First-principles data

r²SCAN+rVV10 gives the etch step CH3F(g) → CH3 (on 1 O) + F (on 2 Ga), with the surface's Ga-O parted (CH3F breaking its C-F bond) on bare β-Ga2O3(010) (1.37 nm² cell) (remark: the surface is metastable, as it has a lower form) a F-C distance at the transition state (a bond that the reaction breaks) of 2.10 Å and a lower bound on the transition state's imaginary frequency of 435 cm-1.